Computed values

In2Cd2Zn3S8 (F222) was studied in DFT (r2SCAN), where its volume equals 23.2 Å³ per atom.

ordered CsNaSe0.5Te0.5 (P4mm) was studied in PBEsol+SOC, where its volume equals 35.8 Å³ per atom.

Within hybrid DFT (HSE06), Rh2Sn3Pb (Fmm2) (at 12 GPa) is found to have a volume of 18.4 Å³ per atom.

Within DFT (r2SCAN), La2SeSHF (P-6m2) (2 + 2 superlattice) is found to have a volume of 19.8 Å³ per atom.